Computed values

| Crystal | Case | Method | Remark | Result |
|---|---|---|---|---|
| amorphous SiO2 surface bearing 4.1 OH groups per nm² | reaction [C6H5O3P]H* + Ru(EtCp)2 → [C6H5O3P]Ru(EtCp)* + EtCpH (Ru(EtCp)2 = bis(ethylcyclopentadienyl)ruthenium) at a full inhibitor layer of phenylphosphonic acid (bound by PhPO3H2 + OH* → PC6H6O3* + H2O; 3.4 per nm²), less one molecule per cell,, supercell area of 1.45 nm² | ωB97M-V//r2SCAN+rVV10 | not checked against measurements; an unconfirmed saddle; one patch of a glass that a learned potential made; the slab has a lower form | transition-state energy (relative to the separated reactants) 1.89 eV; activation barrier (from the adsorbed state) 2.88 eV |
| surface-hydroxylated (-111)-oriented monoclinic HfO2 carrying 2.3 terminally bound and 2.3 bridged OH per nm² | reaction O-[C3H9Si]* + MoO2Cl2 → O-MoO2Cl* + [C3H9Si]Cl at a full inhibitor layer of (dimethylamino)trimethylsilane (bound by SiMe3(NMe2) + H* → SiC3H9* + C2H7N; 3.1 per nm²), supercell area of 1.31 nm² | r2SCAN+rVV10 | an unconfirmed saddle | reacting Si-Cl distance at the transition state 2.41 Å; reacting Mo-O distance at the transition state 1.86 Å; reacting Si-O distance at the transition state 1.91 Å; reacting Mo-Cl distance at the transition state 2.52 Å |
| clean Cu(111) | dimethylbis(methylcyclopentadienyl)hafnium adsorbed on a full inhibitor layer of aniline (bound by aniline → C6H6N* + ½ H2; 5.4 per nm²), supercell area of 1.48 nm² | optB88-vdW//r2SCAN+rVV10 | not checked against measurements | molecular adsorption energy (negative if bound) -0.69 eV |
| TiN (100), bare | reaction Cu(dmap)2 → Cu(dmap)* + dmap* (Cu(dmap)2 = bis(1-dimethylamino-2-propoxo)copper), supercell area of 1.78 nm² | rev-vdW-DF2//r2SCAN+rVV10 | not checked against measurements; a structure isn't fully relaxed | reaction energy (from the separated reactants to the adsorbed products) -3.80 eV |
| clean Ru(0001) | reaction [C6H5S]* + Hf(NMe2)4 → NMe2* + [C6H5S]Hf(NMe2)3* (Hf(NMe2)4 = tetrakis(dimethylamido)hafnium) at a full inhibitor layer of benzenethiol (bound by PhSH → C6H5S* + ½ H2; 1.9 per nm²), lateral cell area 1.57 nm², under 10 Pa of gas | transition-state theory on optB88-vdW//r2SCAN+rVV10 | not checked against measurements; from a constrained structure, not a true saddle; with estimated vibrations | log10 of the rate constant of the reaction from the adsorbed state in s⁻¹ (250 °C) -4.9 |
| bare W(110) | reaction MoF6 → MoF5* + F* at a full inhibitor layer of ethanol (bound by EtOH → C2H5O* + ½ H2; 6.7 per nm²), 1.48 nm² cell, gas at 10 Pa | transition-state theory on r2SCAN+rVV10 | not checked against measurements; from a constrained structure, not a true saddle; the adsorbed precursor is ionized, so this holds only at about one per cell; the rate leaves out the wait in a deeper state, so may be far too fast; the top may be a constrained point on the way into the layer; with estimated vibrations | Arrhenius activation energy of the reaction from the adsorbed state (400 °C) 0.68 eV; log10 of the prefactor of the reaction from the adsorbed state in s⁻¹ (400 °C) 12.3; log10 of the rate constant of the reaction from the adsorbed state in s⁻¹ (400 °C) 7.2 |